Calculated properties

- NbPtGa (space group F-43m): PET-OMat-S (machine-learned potential) wavenumber of the lowest-lying optical phonon at the Brillouin zone centre (negative if imaginary) 181.8 cm⁻¹
- orthorhombic CsAg<sub>2</sub>I<sub>3</sub> (cesium silver iodide) (space group Immm): SevenNet-0+D3(BJ) (machine-learned potential) shear modulus (VRH average) 6.00 GPa, polycrystalline Young's modulus (Hill) 16.43 GPa, Poisson's ratio ν<sub>H</sub> in the Hill approximation 0.370, longitudinal sound speed in the polycrystalline material 2.306 km/s, transverse wave speed c<sub>T</sub> in a polycrystalline solid 1.047 km/s, Debye temperature from elastic constants 105.5 K
- hexagonal Y<sub>3</sub>PdAl<sub>3</sub>Si<sub>2</sub> (yttrium palladium aluminum silicide) (space group P-62m): r²SCAN+SOC volume 19.4 Å3/atom
- tetragonal Ga<sub>2</sub>PN (space group P-4m2): r2SCAN mass per unit volume 4.957 g/cm³, mean distance to the closest neighbouring atom 2.103 angstrom, cell length a 3.530 angstrom, unit-cell edge length c 4.959 angstrom, ⟨d<sub>NN</sub>⟩ (N site, 4-fold coordination) 2.043 angstrom